At the PET-OMAD-S (machine-learned potential) level, a (001) slab of Ruddlesden-Popper Ba₂SnO₄ (19.8 Å film) shows a surface energy of 0.5 J/m2.

At the GGA-PBE level, the (10-10) surface of LuSc2N3 (space group P-3m1) (5.6 Å film) (remark: doubtful) shows a density of states within about 0.2 eV of the Fermi level of 0.399 states/eV per atom.

At the DFT-LDA level, the (100) surface of orthorhombic ZnGeN2 (space group Pna21) (13.6 Å film) shows an ionization potential of 5.6 eV.

At the GGA-PBEsol level, a (110) slab of monoclinic NbW₆ (space group C2/m) (13.2 Å film) (remark: doubtful: it includes the strain energy of another functional's geometry) shows a surface energy of 3.9 J/m2.